r2SCAN run on BaPt2O6(0001) surface (space group P-31m), terminated by a half-occupied layer of Ba, with 3 O beneath finished: surface energy = 0.77 J/m2
r2SCAN+U run on CoNbO4 (space group C2/m), (100) surface, ending in O over Nb finished: surface energy = 1.52 J/m2
r2SCAN run on La3Ni2B2N3(110) surface (space group I4/mmm), terminated by a half-occupied layer of Ni, with La3B2N3 beneath finished: surface energy = 1.07 J/m2
r2SCAN run on ZrNb3O6(10-11) surface (space group R-3), O-terminated, with O and ZrNb beneath finished: surface energy = 1.00 J/m2